methylated a-SiO₂ (SiOCH model) with 2.8 Si-CH₃ and 1.4 OH per nm², (cyclopentadienyl)tris(dimethylamido)hafnium adsorbed, surface cell area 1.45 nm²; r2SCAN+rVV10 (remark: one patch of a glass that a learned potential made; the slab may have a lower form); Δμ per cell on adsorption (positive for positive end outward) 0.46 e Å; adsorption-energy ZPE correction 0.04 eV; entropy change on adsorption (harmonic approximation, 250 °C, 1 bar) -225 J/(mol K)